We ran r2SCAN+D3(BJ)-ATM on Mo2AsS2 (P-1) and found that its DOS within ~0.4 eV of EF is 0.347 states/eV per atom.